RbKPtI6 (F-43m), +0.75% uniaxial strain along [111]; PBEsol (remark: doubtful: the gap is so narrow that the bands may be inverted); CBM effective mass 0.28 m₀
MgAu2Al (No. 194), uniaxial strain ∥ [0001]: -3%; r2SCAN (remark: doubtful: the k-mesh, or the interpolation on it, may be too coarse); average DOS within approximately ±0.2 eV of the Fermi level 0.207 states/eV per atom